At the harmonic transition-state theory on RPBE//rev-vdW-DF2 level, the reaction CHCHCH(O)CHCCC* + O* → CCHCH(O)CHCCC* + OH* on the Ru(10-11) surface (remark: a much lower path may exist) shows a log10(k_f/s⁻¹) at 200 °C, per site at unit coverages of -2.4, a log10(k_f/s⁻¹) at 300 °C, per site at unit coverages of 0.4, a log10(k_f/s⁻¹) at 400 °C, per site at unit coverages of 2.3 and a log10 of the reverse reaction rate per site in s⁻¹ at unit coverages and 300 °C of -0.7. According to r2SCAN molecular dynamics, one impact of a neutral 25 eV H atom on fluorinated monoclinic HfO2(-111) surface with 18.3 F atoms per nm² (incident along the normal, aimed at a point 0.1 Å from the highest Hf atom, on a line that passes 0.54 Å from F 1.8 Å above the top and 0.10 Å from Hf at the top, slab at 0 K, depths below the host's highest atom, negative above it) (remark: one trajectory, not a mean) has an instantaneous penetration depth of the projectile at 0.1 fs of -4.54 Å, an instantaneous penetration depth of the projectile at 1 fs of -3.91 Å, an instantaneous penetration depth of the projectile at 2 fs of -3.28 Å, an instantaneous penetration depth of the projectile at 2.9 fs of -2.65 Å, an instantaneous penetration depth of the projectile at 3.9 fs of -2.03 Å and an instantaneous penetration depth of the projectile at 4.9 fs of -1.52 Å.